First-principles data

Q: What does r²SCAN+rVV10 give for K₅AgSb₂ (space group R3̄m)?
A: The energy offset between the first and second valence bands is 0.00 eV.

Q: What does r²SCAN give for Na5YMo4O16 (space group I41/a)?
A: The energy offset between the first and second valence bands is 0.00 eV.

Q: What does r²SCAN+rVV10 give for RbZnScBr₆ (space group P312)?
A: The energy offset between the first and second valence bands is 0.00 eV.

Q: What does r²SCAN+rVV10 give for Tl₂In₂TeSe₃ (space group Fmm2)?
A: The energy offset between the first and second valence bands is 0.86 eV.

Task: estimate the r²SCAN result for PbReO4I (space group Pmn21).
Answer: energy offset between the first and second valence bands 0.00 eV

Task: estimate the r²SCAN+rVV10 result for (C₆H₈N₂)(C₆Br₂F₄) (space group P1̄).
Answer: energy offset between the first and second valence bands 0.06 eV

Task: estimate the r²SCAN result for Li₇OF₅ (space group Cmcm).
Answer: energy offset between the first and second valence bands 0.00 eV

Task: estimate the r²SCAN+rVV10 result for CsNaHgSe2 (space group Cmme).
Answer: energy offset between the first and second valence bands 0.02 eV

Task: estimate the r²SCAN+rVV10 result for C₁₇H₁₂ClNO (space group P1̄).
Answer: energy offset between the first and second valence bands 0.01 eV

Q: What does r²SCAN give for LiTlSnF4 (space group P21/m)?
A: The energy offset between the first and second valence bands is 0.98 eV.

Task: estimate the r²SCAN result for ThAu₂P₂ (space group P3̄m1).
Answer: energy offset between the first and second valence bands 0.00 eV

Task: estimate the r²SCAN result for CaYCuS₃ (space group Pnma).
Answer: energy offset between the first and second valence bands 0.08 eV

Task: estimate the r²SCAN+rVV10 result for BaCuScTeS₂ (space group Cmcm).
Answer: energy offset between the first and second valence bands 0.24 eV

Q: What does r²SCAN give for Ba₃SrPa₂O₉ (space group C2)?
A: The energy offset between the first and second valence bands is 0.05 eV.

Task: estimate the r²SCAN result for Na₃Tl(NO₃)₄ (space group R32).
Answer: energy offset between the first and second valence bands 0.06 eV

Q: What does r²SCAN give for Ga₂AlN₃ (space group Imm2)?
A: The energy offset between the first and second valence bands is 0.00 eV.

Q: What does r²SCAN+rVV10 give for KAgZnS2 (space group Cmme)?
A: The energy offset between the first and second valence bands is 0.81 eV.

Q: What does r²SCAN give for K₃AcSb₂O₆ (space group P3̄m1)?
A: The energy offset between the first and second valence bands is 0.31 eV.

Task: estimate the r²SCAN result for Cs₃SnF₇ (space group P4/mbm).
Answer: energy offset between the first and second valence bands 0.00 eV

Task: estimate the r²SCAN+rVV10 result for K3Tl5Br8 (space group R-3m).
Answer: energy offset between the first and second valence bands 1.16 eV

Q: What does r²SCAN+rVV10 give for C₁₆H₂₆Cl₂N₄O₄Pt (space group P1̄)?
A: The energy offset between the first and second valence bands is 0.14 eV.

Task: estimate the r²SCAN+rVV10 result for Ba₃SiBr₂ (space group C2/m).
Answer: energy offset between the first and second valence bands 0.12 eV

Q: What does r²SCAN give for BaHg(SeO₄)₂ (space group R3̄)?
A: The energy offset between the first and second valence bands is 0.11 eV.

Task: estimate the r²SCAN+rVV10 result for CdSbO₂F (space group P2₁/m).
Answer: energy offset between the first and second valence bands 1.39 eV

Task: estimate the r²SCAN+rVV10 result for Cs₂US₂Br₄ (space group C2/m).
Answer: energy offset between the first and second valence bands 0.00 eV

Task: estimate the r²SCAN+rVV10 result for KHI (space group R3m).
Answer: energy offset between the first and second valence bands 0.00 eV

Task: estimate the r²SCAN+rVV10 result for SeF (space group P1).
Answer: energy offset between the first and second valence bands 0.45 eV

Task: estimate the r²SCAN+rVV10 result for C₁₆H₁₈ (space group C2/c).
Answer: energy offset between the first and second valence bands 0.00 eV

Task: estimate the r²SCAN+rVV10 result for KYCuBr₅ (space group C2/c).
Answer: energy offset between the first and second valence bands 0.00 eV

Task: estimate the r²SCAN result for LiBrF4 (space group C2/c).
Answer: energy offset between the first and second valence bands 0.03 eV

Q: What does r²SCAN give for cadmium hydroxyfluoride (space group P2₁2₁2₁)?
A: The energy offset between the first and second valence bands is 0.00 eV.

Q: What does r²SCAN give for Ba2TbAg5S6 (space group C2/m)?
A: The energy offset between the first and second valence bands is 0.32 eV.